crystal; space group; system; method; remark; result
TiGeO4; F-43m; at 4.5 GPa; WC; -; volume 21.7 Å³/atom
layered LiNiO2; R-3m; +1.5% biaxial strain in the (0001) plane, other dimensions held; PBE; -; "mean distance to the nearest neighbour 2.030 Å; shortest distance from O to its first shell of neighbours 1.987 Å; longest distance from O to its first shell of neighbours 2.159 Å"
Sc2InAlN4; I-4m2; -0.8% biaxial strain in the (100) plane; PBEsol; without LO-TO splitting; highest zone-center phonon frequency 628 cm-1
Hf2Ti3CN4; R3m; -; MACE-MPA-0 (machine-learned potential); -; volume 10.6 Å³/atom
SnCd3Se2Te2; C2/m; -; PBEsol; -; "lattice constant a 13.81 Å; lattice constant b 4.182 Å; lattice constant c 7.196 Å; density 7.066 g/cm³; mean distance to the nearest neighbour 2.851 Å; β of the conventional cell 100.6 °"
L12 trinickel aluminide; -; +0.8% uniaxial strain along [001]; MACE-MPA-0 (machine-learned potential); -; volume 11.3 Å³/atom
BaPbTi2O6; Pmm2; -; PBE; -; computed smallest direct gap 2.717 eV
H2CdO2; Cm; -2% uniaxial strain along [100]; PBEsol; -; mean transverse strain 0.751 %
Li2GeTeO6; R3; -1.5% biaxial strain in the (11-20) plane, other dimensions held; PBE; doubtful; "hole mass (harmonic mean over directions) 2.001 m_e; energy relative to the unstrained cell 5.680 meV/atom"
gallium monoselenide; -; two-dimensional crystal, +1.5% biaxial strain in its plane; PBEsol+D3; -; ionization energy 5.81 eV
ZnTiO3; Pna21; +3% biaxial strain in the (001) plane, other dimensions held; PBE; -; mean distance to the nearest neighbour 1.898 Å
B6N5Sb; R32; -; TPSS; doubtful: it includes the strain energy of another functional's geometry; formation energy -0.27 eV/atom
WMoS2Te2; Cm; +0.75% biaxial strain in the (100) plane; HSE06@PBE; -; computed smallest direct gap 1.443 eV
wolframite-type scandium orthotantalate; P2/c; -4.5% biaxial strain in the (001) plane, other dimensions held; HSE06; -; computed smallest direct gap 5.795 eV
molybdenum sulfoselenide; P-3m1; +3.6% biaxial strain in the (0001) plane; LDA; -; computed smallest direct gap 1.248 eV
BaSrPI; R3m; -; PBEsol; -; volume 36.2 Å³/atom